Computed values

| Formula | Symmetry | Case | Method | Remark | Formation energy [eV per atom] | expt. |
|---|---|---|---|---|---|---|
| BaSeS | Cc | - | PBE+D3 | doubtful: it includes the strain energy of another functional's geometry | -1.47 | - |
| Cd1 Li1 Pt1 Sn1 | F-43m, No. 216 | - | PET-OMAD-S (machine-learned potential) | - | -0.50 | - |
| Ca1 Ge1 H2 O4 | I-42d, No. 122 | - | DFT (PBEsol) | - | -1.95 | - |
| ordered LiAgSnSb1.5As0.5 | Fmm2, No. 42 | - | PET-OMat-S (machine-learned potential) | - | -0.16 | - |
| B1 N1 | P-6m2, No. 187 | - | r²SCAN+rVV10 | - | -1.45 | B1 N1 (hexagonal, P63/mmc): formation enthalpy = -60.2 kcal/mol, or -1.31 eV/atom (298 K, fluorine combustion calorimetry) |
| Mo1 Nb1 S4 | Cm, No. 8 | 2D form, 1-layer slab | DFT (r2SCAN) | doubtful: it includes the strain energy of another functional's geometry | -1.08 | - |
| Al1 Cd1 In2 Ni4 Zr2 | Amm2, No. 38 | - | DFT-LDA | - | -0.30 | - |
| ordered Zn0.5Cd0.5Ge0.5Si0.5O3 | Pc, No. 7 | - | DFT (r2SCAN) | - | -1.91 | - |